{"formula": "Sn2PtPdBa", "sg": "I-4m2", "xc": "r²SCAN", "spectral extent of optical hyperbolicity [eV]": 0.00, "mean imaginary part of the interband dielectric function from 800 to 2500 nm": 19}
{"formula": "Cu2MgCa5", "sg": "Immm", "xc": "r²SCAN", "spectral extent of optical hyperbolicity [eV]": 0.00, "mean imaginary part of the interband dielectric function from 800 to 2500 nm": 37}
{"formula": "NiO2F", "sg": "C2221", "xc": "r2SCAN+U", "spectral extent of optical hyperbolicity [eV]": 0.53, "mean imaginary part of the interband dielectric function from 800 to 2500 nm": 12}
{"formula": "ordered AgIn1.5Ga4.5", "sg": "Immm", "xc": "r²SCAN", "spectral extent of optical hyperbolicity [eV]": 0.00, "mean imaginary part of the interband dielectric function from 800 to 2500 nm": 93}
{"formula": "Ga4Pt3PdCa2", "sg": "P-4m2", "xc": "r²SCAN", "spectral extent of optical hyperbolicity [eV]": 0.00, "mean imaginary part of the interband dielectric function from 800 to 2500 nm": 51}
{"formula": "Au2La5Si2", "sg": "Cmce", "xc": "r²SCAN", "spectral extent of optical hyperbolicity [eV]": 0.00, "mean imaginary part of the interband dielectric function from 800 to 2500 nm": 38}
{"formula": "Sn8NiCa4", "sg": "Pmm2", "xc": "r²SCAN", "spectral extent of optical hyperbolicity [eV]": 0.00, "mean imaginary part of the interband dielectric function from 800 to 2500 nm": 55}
{"formula": "Sn3Ga2In3", "sg": "P-1", "xc": "r²SCAN", "spectral extent of optical hyperbolicity [eV]": 0.00, "mean imaginary part of the interband dielectric function from 800 to 2500 nm": 88}